Simulation summary

the second transition state (TS2) on the pathway in which HF₂⁻ attacks Hf(OH)₃-OHf(OH)₃ (a cluster representing HfO₂) in water and breaks its Hf–O bond (3 further explicit waters, etchant at 1 mol/L, a path on which the metal first binds the new group; at this point: Hf-F forms) was studied in ωB97M-V/SMD//B3LYP-D4, where its Wiberg bond order (WBO) of the hafnium–oxygen bond to the leaving group equals 0.45, its intrinsic atomic orbital partial charge on the central hafnium atom equals 1.75 e, its charge of the departing O atom in the intrinsic atomic orbital basis equals -0.84 e and its Wiberg bond index (WBI) for the incipient Hf–F bond equals 0.10. the first transition state in the aqueous cleavage of the Hf-O bond of Hf(OH)3-OTi(OH)3 (a cluster model of doped or mixed HfO2) by H2O2 (keeping its O-O bond) (3 further explicit waters, etchant at 1 mol/L, a path on which the metal first binds the new group; at this point: Hf-O forms) was studied in ωB97M-V/SMD//B3LYP-D4, where its Wiberg bond order (WBO) of the hafnium–oxygen bond to the leaving group equals 0.69, its intrinsic atomic orbital partial charge on the central hafnium atom equals 1.79 e, its charge of the departing O atom in the intrinsic atomic orbital basis equals -0.78 e and its Wiberg bond index (WBI) for the incipient Hf–O bond equals 0.06.